Compound  Symmetry  Functional  Remark  Result
In<sub>2</sub>GeTe  I-42d  G0W0 from r2SCAN  -  calculated excess of the least direct gap over the band gap by G0W0, before the exciton 0.00 eV
BaFeTeO<sub>6</sub>  P312  r2SCAN+U  the magnetic order is undecided  magnetic moment 0.44 μB per atom